{"formula": "O6 Sb1 Sn1 Tl1", "sg": "P4_2nm, No. 102", "xc": "DFT-r2SCAN", "effective mass of holes in the a–b plane [m0]": 1.7, "c-axis hole mass m_h,c [m0]": 3.0}
{"formula": "Co1 K2 O12 P4", "sg": "Cc, No. 9", "xc": "r²SCAN+U", "hole effective mass at 2° from the c axis [m0]": 8.1, "effective hole mass parallel to b [m0]": 34, "hole effective mass at 2° from the normal to the bc plane [m0]": 46}
{"formula": "Be1 Cr1 Er3 S7", "sg": "P6_3, No. 173", "xc": "DFT-r2SCAN", "effective mass of holes in the a–b plane [m0]": 1.1, "c-axis hole mass m_h,c [m0]": 0.71}
{"formula": "C12H12BiBr3N2", "sg": "P-1", "xc": "r²SCAN+rVV10", "effective hole mass 9° away from the [110] direction [m0]": 3.5, "effective hole mass 21° away from the [1−11] direction [m0]": 5.3, "m_h at 18° to the (001) plane normal [m0]": 25}
{"formula": "Ca1 Cd2 Rb2 Te4", "sg": "C2/m, No. 12", "xc": "r²SCAN+rVV10", "hole effective mass at 12° from the c axis [m0]": 0.32, "hole effective mass at 12° from the normal to the bc plane [m0]": 1.3, "effective hole mass parallel to b [m0]": 3.4}
{"formula": "As1 In1 Te1 Zn1", "sg": "R3m, No. 160", "xc": "r²SCAN+rVV10", "effective mass of holes in the a–b plane [m0]": 0.48, "c-axis hole mass m_h,c [m0]": 0.47}
{"formula": "Ba1 Pd1 S2", "sg": "Cmcm, No. 63", "xc": "r²SCAN+rVV10", "c-axis hole mass m_h,c [m0]": 0.51, "effective hole mass parallel to a [m0]": 4.5}
{"formula": "Na2PbPuTe4", "sg": "P2/m", "xc": "r²SCAN+rVV10", "c-axis hole mass m_h,c [m0]": 0.36, "effective hole mass parallel to b [m0]": 0.81, "hole effective mass along a* [m0]": 1.3}